silanol-terminated SiO2 (α-cristobalite, (101) face) with 4.9 single ≡Si–OH sites per nm², C atom (in C12H34N4Zr; bonded to 3 H and N; C-N 1.45 Å) of reacted Zr(NEtMe)4 (turned into C12H34N4Zr (with H2 from the slab, on O)), at a coverage of 0.61/nm² by PBEsol ΔSCF on r²SCAN+rVV10 geometries (remark: not checked against measurements; other products may be lower) → C 1s core-level shift (CLS) referenced to C bonded to 3 H and N in a free Zr(NMeEt)4 molecule 1.17 eV
Cu (Fm-3m), isolated 0.76 nm thick (110) slab, 6 atomic layers thick, top surface covered by an ordered oxygen overlayer at 5.5 atoms nm⁻², T = 300 K, current ∥ [1-10] by RPBE on rescaled r²SCAN geometries (remark: not checked against measurements) → ballistic conductance per unit width 7.21 G₀/nm, conductance per unit cross-section in the ballistic limit 0.717 ×10¹⁵ S/m², Sharvin conductance per unit area relative to the bulk value 0.641, conductivity normalised by its bulk value at the same constant τ 0.366, ballistic conductance relative to the clean film along the same crystal direction 0.578
gamma-InSe, interstitial Zn atom (Zn_i), under the most favourable growth conditions for the dopant, Δμ_Zn = -0.35 eV relative to the elemental phase by r²SCAN+rVV10 with HSE06 band edges (remark: a lower state may be missing; not checked against measurements) → charge-state +2 formation energy (EF at the VB maximum) 0.18 eV, charge-state +1 formation energy (EF at the VB maximum) 1.03 eV, charge-state 0 formation energy (EF at the VB maximum) 2.01 eV, formation energy (EF = Eg/2) 1.33 eV
amorphous WO3 with 4.1 OH per nm² (a model of tungsten's native oxide), reaction O-H* + Ru(EtCp)2 → O-Ru(EtCp)* + EtCpH (Ru(EtCp)2 = bis(ethylcyclopentadienyl)ruthenium) at a full inhibitor layer of trimethoxy(propyl)silane (bound by Si(nPr)(OMe)3 + H* → SiC5H13O2* + CH4O; 2.0 per nm²), less one molecule per cell,, 1.46 nm² cell, gas at 10 Pa by transition-state theory on optB88-vdW//r²SCAN+rVV10 (remark: not checked against measurements; from a constrained structure, not a true saddle; one patch of a glass that a learned potential made; with estimated vibrations) → log10 of the site-normalised net rate (s⁻¹) at 150 °C, parallel reactions not considered -4.8, log10 of the site-normalised net rate (s⁻¹) at 250 °C, parallel reactions not considered -2.0, log10 of the site-normalised net rate (s⁻¹) at 350 °C, parallel reactions not considered -0.9
β-N4Si3 (P6_3/m), substitutional Al impurity at the Si site next to an interstitial H atom (Al_Si–H_i), charge-state-specific ground-state geometry by r2SCAN (remark: not checked against measurements) → defect relaxation volume for q = 0 6.1 Å3, formation energy sensitivity to equibiaxial tensile strain in the (001) plane for the defect with charge 0, ∂E_form/∂ε -146 meV/%, minimum ∂E_form/∂ε over orientations, uniaxial tension along [100] with lateral relaxation, charge state 0 -55 meV/%, strain sensitivity of the defect formation energy under [100] uniaxial tensile stress, signed maximum over orientations (q = 0) -22 meV/%
gaseous WF5(NEt2), name: (diethylamido)pentafluorotungsten by ωB97M-V//ωB97X-D3(BJ) → energy change on structural relaxation of the anion after vertical electron attachment -0.34 eV
Ag2Y (I4/mmm), cell and coordinates from the r²SCAN meta-GGA by LAK → product of bulk resistivity and electron mean free path for current along a, with constant mean free path 16.5 ×10⁻¹⁶ Ω m², ρλ along the c axis at constant λ 17.1 ×10⁻¹⁶ Ω m², ρλ product (constant mean free path, from the direction-averaged conductivity) 16.7 ×10⁻¹⁶ Ω m²
cyclo[C(CHCH3)CHCH(O)CHCH]* → cyclo[C(CCH3)CHCH(O)CHCH]* + H* on Ru(10-11) by rev-vdW-DF2 (remark: not checked against measurements) → reaction energy with each species adsorbed separately -0.23 eV
the gas-phase dissociative ionization e⁻ + GeH3Et → GeH2Et⁺ + H + 2 e⁻ by CCSD(T)//ωB97X-D3(BJ) (remark: not checked against measurements) → thermodynamic energy threshold E_thr at 0 K 10.83 eV
inward diffusion of H at the Pd(100) surface, 1.6 H atoms/nm², from its most stable site on the surface to that up to 2.15 Å deep by BEEF-vdW on rescaled rev-vdW-DF2 geometries → overall activation barrier Ea (not ZPE-corrected) 0.29 eV
NiSi2(110) surface, fluorite structure, unreconstructed, terrace ending in a whole Si-Ni-Si layer, vicinal to (111), third lowest-energy edge termination in PBEsol at midway chemical potentials, whose least coordinated atom is Si with 3 neighbours, with 1 more Si atom per period than the crystal and its terraces would have by r²SCAN+rVV10 on rescaled PBEsol geometries (remark: not checked against measurements) → WF 5.05 eV
clean (110) surface of molybdenum, reaction MeSH → CH3S* + H* (by C-H scission; MeSH = methanethiol), surface cell area 1.12 nm², p = 10 Pa by transition-state theory on rev-vdW-DF2//r²SCAN+rVV10 (remark: this method missed its lab check on sticking probabilities; with estimated vibrations) → base-10 logarithm of the unimolecular rate constant from the adsorbed state in s⁻¹ at 250 °C 7.4